Computed values

| Compound | Case | Method | Remark | Nuclear quadrupole coupling constant C_Q of ²H [MHz] | Quadrupolar asymmetry |
|---|---|---|---|---|---|
| amorphous InGaZnO_x (In/Ga/Zn molar ratio 4/1/1) | H atom (of a hydroxyl; nearest O at 0.976 and 1.97 Å; its O has In at 2.09 Å (which has 6 O), In at 2.19 Å (5 O)) at interstitial H (charge +1; as a hydroxyl; nearest metals Zn at 2.5 Å, In at 2.6 Å, In at 2.6 Å, In at 3.3 Å and Zn at 3.4 Å) | HSE06 on r2SCAN geometries | such values missed their lab check, which had only other elements; a learned potential made the glass | 0.262 | 0.07 |
| gallium zinc oxide (amorphous, 1 Ga per 2 Zn) | H atom (neighbours Zn at 1.65 Å (which has 3 O), Zn at 1.66 Å (3 O); nearest O at 2.86 and 2.92 Å) at an O vacancy holding one H (charge +1; as H on metal; the missing O was bonded to 1 Ga and 3 Zn; nearest metals Zn at 1.8 Å, Zn at 1.9 Å, Zn at 2.8 Å, Ga at 3.0 Å and Zn at 3.2 Å) | HSE06 on r2SCAN geometries | such values missed their lab check, which had only other elements; a learned potential made the glass; includes a lasting rearrangement of the glass; the sign means little, as η is near 1 | -0.048 | 0.92 |